Q: What does scalar-relativistic MP2 give for the In–Xe pair (neutral atoms, isolated) (head-on approach along the lowest potential curve found, at the stated c.m. energy) (remark: not checked against measurements; less sure, as one determinant describes the pair poorly)?
A: The minimum approach distance at an energy of 1000 eV is 0.740 Å and the minimum approach distance at an energy of 3000 eV is 0.532 Å.

Q: What does HSE06 ΔSCF on r2SCAN+rVV10 geometries give for a C atom (bonded to 3 F and C) of intact adsorbed CF3COOH on amorphous HfO2 with 6.7 OH per nm² (coverage 0.84 per nm²) (remark: not checked against measurements; one small patch, and a learned potential made the glass; at best metastable, as a reacted form is lower; a bond of the surface opens)?
A: The BE(C 1s) − BE(C 1s, C bonded to 3 F and C in CF3COOH gas) is -2.48 eV.

Q: What does r2SCAN+rVV10 give for a free-standing (-111) slab of monoclinic (P21/c) ZrO2 with 5 cation layers (adsorbate density 3 HCl/44 Å² on each face) (remark: not checked against measurements)?
A: The avg. bond length of surface O (CN = 4) is 2.21 Å, the avg. Bader charge of surface O (CN = 4) is -1.35 e, the ⟨M–OH⟩ bond length for surface OH shared by 3 metal centers is 2.25 Å, the Bader group charge averaged over surface OH species with 3-fold cation coordination is -0.71 e, the ⟨dM–H2O⟩ for 1-coordinate surface H2O is 2.19 Å and the avg. H2O Bader charge (at the surface, bound to 1 cation) is -0.01 e.

Task: estimate the HSE06 on r2SCAN geometries result for the intrinsic stacking fault (ISF) on (111) in carbon (space group Fd-3m, No. 227) (normal strain of −3% across the plane (negative = compressive), σ⊥ held at the resulting value and its work included, one per 46 Å in a periodic cell) (remark: not checked against measurements).
Answer: calculated band gap of the unfaulted crystal 5.276 eV

Q: What does r2SCAN on r2SCAN+rVV10 geometries give for a C atom (in C7H7O; bonded to 3 C) of reacted benzaldehyde (turned into C7H7O (with H from the slab, on Si)) on H/Si0.5Ge0.5(100)-(2×1) with two H per dimer, one on each atom (at a coverage of 0.82/nm²) (remark: one random arrangement of the alloy; other products may be lower)?
A: The Bader charge on C in the ground state is -0.04 e, the Bader charge on C in the core-hole state, including the charge of the hole is -1.23 e and the core-hole-induced increase in the adsorbate's Bader electron count (overestimates CT) is 0.11.

Task: estimate the r2SCAN-D4/SMD//B3LYP-D4 result for the aqueous cleavage of the Si-C bond of Si(OH)3-CH2OH (a cluster model of a low-k film, as made or after a plasma) by acid hydrolysis with H3O⁺ (dissociative reaction path, 1 M etchant, 3 added explicit waters) (remark: this method missed its lab check; the change with temperature is unreliable; probably too high, as the hydronium must stay beside the bond).
Answer: lg(k/s⁻¹) per bond from Eyring theory at 80 °C and c(etchant) = 1 mol/L -13.5 and lg(k/s⁻¹) per bond from Eyring theory at 160 °C and c(etchant) = 1 mol/L -10.5

Task: estimate the r2SCAN-D4//ωB97X-D3(BJ) result for the gas-phase EI fragmentation pathway (SiF3)2O + e⁻ → [SiF3O]⁺ + SiF3 + 2e⁻ (parent molecule: hexafluorodisiloxane) (remark: not checked against measurements).
Answer: thermochemical threshold Eth(0 K) 18.76 eV

Q: What does PBEsol give for wurtzite ZnO co-doped with Na (4.17% of cation sites) and In (4.17% of cation sites) (zero stress, one Zn44Na2In2O48 special quasirandom structure (SQS), single-domain) (remark: not checked against measurements)?
A: The stiffness coefficient C11 is 191 GPa, the stiffness coefficient C12 is 117 GPa, the stiffness coefficient C13 is 104 GPa, the stiffness coefficient C33 is 194 GPa and the stiffness coefficient C44 is 34 GPa.

Q: What does r2SCAN give for Cu3Au-type VIr3 (remark: not checked against measurements)?
A: The areal ballistic conductance for transport normal to the (001) plane is 0.714 ×10¹⁵ S/m², the areal ballistic conductance for transport normal to the (110) plane is 0.689 ×10¹⁵ S/m², the areal ballistic conductance for transport normal to the (111) plane is 0.704 ×10¹⁵ S/m² and the mean ballistic G/A, averaged over all planes is 0.699 ×10¹⁵ S/m².

Q: What does scalar-relativistic r2SCAN give for the Ca–Pd pair (neutral atoms, isolated) (ΔE = E_pair − ΣE_atom, lowest electronic state identified) (remark: not checked against measurements)?
A: The pair interaction energy at an interatomic distance of 1.2 Å is 44.03 eV, the pair interaction energy at an interatomic distance of 1.3 Å is 26.75 eV, the pair interaction energy at an interatomic distance of 1.4 Å is 15.60 eV, the pair interaction energy at an interatomic distance of 1.5 Å is 8.461 eV, the pair interaction energy at an interatomic distance of 1.6 Å is 3.948 eV and the pair interaction energy at an interatomic distance of 1.8 Å is -0.617 eV.

Q: What does B2GP-PLYP-D3(BJ)//ωB97X-D3(BJ) give for the gas-phase dissociative electron attachment e⁻ + Si(OMe)3(OtBu) → Si(OMe)2(OtBu)⁻ + OCH3 (remark: not checked against measurements)?
A: The thermochemical threshold Eth(0 K) is 4.06 eV.

Task: estimate the LAK ΔSCF on r2SCAN geometries result for a Ga atom (with a share of the trapped electrons; neighbours O at 1.86, 1.94, 1.94 and 2.12 Å; nearest metal Ga at 2.54 Å; 1.7 Å from the defect) at an O vacancy (charge 0; the missing O was bonded to 3 Ga; nearest metals Ga at 1.5 Å, Ga at 1.7 Å, Ga at 2.0 Å, Ga at 2.8 Å and Ga at 3.1 Å) in Ga2O3 with an amorphous structure (remark: not checked against measurements; a learned potential made the glass).
Answer: Ga 2p core-level shift (CLS) from the mean Ga binding energy in the pristine film -0.12 eV

Task: estimate the ωB97M-V/C-PCM//B3LYP-D4 result for the formation of GeH4 and GeHF(OH)2 from HF and GeH(OH)2(GeH3) in aqueous solution (solutes in molecular (undissociated) form, 1 M in pure water, implicit solvation only) (remark: checked against only a few measurements).
Answer: Gibbs free energy of reaction at 25 °C -51.4 kJ mol⁻¹

Task: estimate the r2SCAN ΔSCF result for a Zn atom (with a share of the trapped electrons; neighbours O at 1.94 and 2.04 Å; nearest metal Zn at 2.33 Å; 2.61 Å from the defect) at interstitial H (charge -1; as a hydroxyl; nearest metals Zn at 2.4 Å, Zn at 2.5 Å, Zn at 2.6 Å, Zn at 2.8 Å and Ga at 2.8 Å) in amorphous ternary oxide containing gallium and zinc in a mole ratio of 2 to 1 (remark: not checked against measurements; a learned potential made the glass; metals trap two of the electrons, and in HSE06 such forms are almost never as stable as charge +1; includes a lasting rearrangement of the glass; without the cell's charged background, about 0.2 eV higher per unit of positive charge).
Answer: Zn 2p core-level shift (CLS) from the mean Zn binding energy in the pristine film -0.27 eV

Q: What does PBEsol on rescaled r2SCAN geometries give for a free-standing 3.02 nm thick (111) film of W (space group Im-3m) (33 atomic layers, 300 K, current along [10-1]) (remark: not checked against measurements)?
A: The ballistic Landauer conductance per unit width at μ − EF = -0.2 eV is 20.0 G₀/nm, the ballistic Landauer conductance per unit width at μ − EF = -0.1 eV is 17.7 G₀/nm, the ballistic Landauer conductance per unit width at μ − EF = +0.1 eV is 17.8 G₀/nm and the ballistic Landauer conductance per unit width at μ − EF = +0.2 eV is 18.9 G₀/nm.

Q: What does rev-vdW-DF2//r2SCAN+rVV10 give for the reaction Al* + 3 F* + 3 HI(g) → Al vacancy + AlI3(g) + 3 HF(g) at a top Al atom (originally bonded to 5 F) on surface site with coordination number 5 on α-AlF3(01-12) (1.92 nm² supercell) (remark: r2SCAN+rVV10 missed its lab check on which materials etch)?
A: The overall energy of reaction per atom etched is 5.77 eV.